DFT results

LDA (VWN) gives tetragonal WFePt2 in P4/mmm a density of states within about 0.4 eV of the Fermi energy of 0.734 states/eV per atom, a spin polarization around the Fermi energy of -30.92 % and a largest local spin magnetic moment μ_spin of 2.855 μB.
HSE06 predicts that Rh2PtTi2Al2 in P21/m (2 + 2 superlattice) has a calculated electronic band gap of 0.34 eV.